First-principles data

[r²SCAN, of the electrons alone, at long wavelengths] KSbTe2 (P63/mmc): n_max − n_min = 1.400, n = 3.433